crystal; system; method; remark; Ga 2p3/2 binding energy (referenced to the vacuum level of the adsorbate-free surface, calibrated to one measured line) [eV]
surface-hydroxylated m-HfO2(-111) (2.3 OH_t and 2.3 OH_br per nm²); "Ga atom (in C4H12GaN2; bonded to 2 N, and to 2 O of the surface) of the adsorbed product of the step O-H* + Ga(NMe2)3 → O-Ga(NMe2)2* + HNMe2, at a coverage of 0.76/nm²"; r²SCAN ΔSCF on r²SCAN+rVV10 geometries; "its lab check passed, but had no case like this; its calibration, in a metal, may not carry over; the product may have lower forms"; 1122.25